Calculated properties

V_O in a TiN(001)/a-Al$_2$O$_3$/TiN(001) stack (8.7 Å from the electrode's outer plane at interface 2, in the amorphous Al2O3, at a site bonded to 3 Al, 8.6×10¹³ per cm²) was studied in LAK (remark: one site in one model), where its q at E$_F$ of the electrode equals 0.00 e and its defect-to-electrode electron transfer (Bader charge analysis) equals 0.00. Mg/Ti co-substituted AlN in the layered hexagonal phase, kept flat, with cation-site fractions of 12.5% and 12.5%, respectively (stress-free, one quasi-random Al36Mg6Ti6N48 cell) was studied in r2SCAN+rVV10, where its cell volume per cation equals 20.24 Å3 and its c/a ratio equals 1.249.